DFT results

Crystal & Symmetry & Method & Cell volume per atom [Å³/atom] \\
\hline
Zn5S3Te2 & C2 & LDA & 21.8 \\
TiNb2TaC4 & Pmm2, #25 & OFR2 & 10.9 \\